Calculations on Sr2Mg3H10 (space group C2/m) with DFT-r2SCAN yield a volume of 11.4 Å³ per atom.